Computed values

1. oxygen interstitial impurity at the Σ75 asymmetric boundary in bcc molybdenum ((3 -4 0)/(2 -11 10), 52.2° misorientation), site ranked 11 of 142 from the most stable by a learned potential, 0.67 solute atoms per nm²: r2SCAN (remark: not checked against measurements) energy change on moving the solute from its most stable site in bulk Mo to this site (negative if bound) -2.22 eV